DFT results

Formula  Symmetry  Functional  Remark  ω$_{max}$(Γ) [1/cm]
Hf$_{4}$CrCN$_{4}$  R3m  SevenNet-l3i5 (machine-learned potential)  without LO-TO splitting  566